| Crystal | Symmetry | Method | Remark | Result | experiment |
|---|---|---|---|---|---|
| β-ZrSi | Cmcm | DFT-PBEsol | - | magnetic moment per atom 0.00 μB/atom | - |
| Hf₃N₂ | R-3c | r2SCAN+rVV10 | - | magnetic moment per atom 0.00 μB/atom | - |
| Pm-3m TmIn3(111) on I4/mmm In(101) | - | r2SCAN+rVV10 | - | work of separation 1.29 J/m^2; minimum distance across the interface d_min 3.22 angstrom; contact potential V_c 0.111 eV | - |
| Al3Zr on amorphous Al2O3 | - | DFT-r2SCAN | a learned potential made the glass | electrode work function (WF) after interface cleavage 4.11 eV; work of separation W_sep without relaxation 1.59 J/m^2 | - |
| 2D heterostructure WSSe/MoTe₂ | - | r2SCAN+rVV10 | - | adhesion energy 17.4 meV/Å²; interfacial distance 3.75 angstrom; interface dipole Δ -0.0147 eV | - |
| Ta₄CN | P-3m1 | DFT-r2SCAN | - | volumetric mass density 15.28 g/cm3; decomposition energy (negative if stable) 58 meV per atom; cohesive energy per atom 8.19 eV atom⁻¹; DOS at the Fermi level 0.38 per eV per atom | - |
| 2D heterostructure MgAl₂S₄/MoO₃ | - | r2SCAN+rVV10 | unreliable, as it has next to no gap | adhesion energy 11.4 meV/Å²; interfacial distance 3.06 angstrom | - |
| P42/mnm MgF2(110) on Pnma Ca2GeO4(101), fit 2 | - | r2SCAN+rVV10 | - | work of separation 0.941 J/m^2; minimum distance across the interface d_min 1.94 angstrom; interface dipole Δ 1.54 eV | - |
| SiO₂(110) [I-42d] covered by cubic ZnS(110) | - | r2SCAN+rVV10 with HSE06 band edges | - | valence-band offset (ZnS minus SiO₂) 2.83 eV; conduction-band offset (ZnS minus SiO₂) -1.59 eV | the interface of SiO2 with ZnS: valence band offset = 2.8 eV (ZnS's edge is the higher, (111) face) |
| 2D heterostructure SiH/SnSe₂ | - | r2SCAN+rVV10 with HSE06 band edges | unreliable, as it has next to no gap | conduction-band offset (SiH minus SnSe₂) 2.34 eV | - |
| R-3m NiCl2(0001) on P-3m1 MgCl2(0001) | - | r2SCAN+rVV10 | - | work of separation 0.211 J/m^2; minimum distance across the interface d_min 3.70 angstrom; interface dipole Δ 0.00452 eV | - |
| film of IrF₃(01-12) on CdCN₂(01-12) | - | r2SCAN+rVV10 | - | work of separation 1.48 J/m^2; minimum distance across the interface d_min 2.04 angstrom; interface dipole Δ 3.09 eV | - |